Ti4TaC5 in No. 87, neutral C monovacancy (VC) (next to 1 Ta and 5 Ti), 30-atom cell by r2SCAN+rVV10 -> near-Fermi-level density of states (DOS, window half-width ≈ 0.4 eV) 0.207 states/eV per atom
TiPt5 in Cmmm, (100) surface, 3.9 Å film by GGA-PBEsol -> vacuum work function 5.44 eV
AlYMgGe2 (11-20) in No. 156, 6.4 Å film by GGA-PBEsol -> near-Fermi-level density of states (DOS, window half-width ≈ 0.2 eV) 0.391 states/eV per atom
Rb2SbF5 (rubidium pentafluoroantimonate(III)) in No. 63, Mg substitutional on Sb (MgSb), 1 in 4 by HSE -> ΔE_sub -1.91 eV